Calculated properties

| Compound | Case | Theory | Remark | Result |
|---|---|---|---|---|
| slab model of the monoclinic Hf₀.₅Zr₀.₅O₂ (011) surface (P21/c, free-standing, 8 cation layers) | alternating Hf and Zr planes, 4 H₂O adsorbed per 38 Å² cell on each surface | r2SCAN+rVV10 | not checked against measurements; some molecules are loosely bound and turn easily; sensitive to the arrangement of H | average bond length of OH bonded to 3 cations on the surface with the lower vacuum level 2.27 Å; average Bader charge q(OH) at sites with 3 nearest-neighbour cations on the face of lower vacuum level -0.70 e; mean Bader charge of H2O bound to no cations (at the face with the lower vacuum level) -0.03 e; average bond distance d_avg on the lower-vacuum-level face for H₂O coordinated by 1 cation 2.30 Å; average Bader charge q(H₂O) at sites with 1 nearest-neighbour cation on the face of lower vacuum level -0.01 e |
| a free-standing (101) film of 3 cation layers cut from tetragonal (P42/nmc) ZrO2 | indexed on a 3.6 × 3.6 × 5.2 Å cell, with 4 H2O taken up on each face per 45 Å² cell | r2SCAN+rVV10 | not checked against measurements | average M–OH bond length for surface OH coordinated to 3 cations 2.37 Å; ⟨q_Bader⟩ of μ_3-OH at the surface -0.72 e; mean surface M–(μ_1-H₂O) distance 2.44 Å; mean net Bader charge of H₂O attached to 1 cation at the surface -0.02 e |
| slab model of the monoclinic HfO₂ (-101) surface (P21/c, free-standing, 8 cation layers) | adsorbate density 3 H₂O/35 Å² on each face | r2SCAN+rVV10 | not checked against measurements; sensitive to the arrangement of H | avg. bond length of OH bound to 3 cations (higher-E_vac face) 2.22 Å; mean q_Bader of OH bound to 3 cations (face with higher E_vac) -0.68 e; mean bond distance of H₂O attached to 1 cation on the side with the higher vacuum level 2.24 Å; average net Bader charge of H₂O with 1 cation neighbor at the higher-vacuum-level surface -0.01 e |
| freestanding (01-12)-oriented α-Ga₂O₃ (corundum structure, R-3c) film 8 cation layers thick | indexed in a 5.0 × 5.0 × 13.4 Å basis, double-sided HF adsorption, 1 per side per 27 Å² cell | r2SCAN+rVV10 | not checked against measurements | average M–OH bond length for surface OH coordinated to 3 cations 2.07 Å; ⟨q_Bader⟩ of μ_3-OH at the surface -0.63 e |
| a free-standing (01-12) film of 8 cation layers cut from α (corundum, R-3c) Al2O3 | indexed on a 4.8 × 4.8 × 13.0 Å cell, with 1 H2O taken up on each face per 24 Å² cell | r2SCAN+rVV10 | not checked against measurements | average M–OH bond length for surface OH coordinated to 3 cations 1.96 Å; ⟨q_Bader⟩ of μ_3-OH at the surface -0.89 e |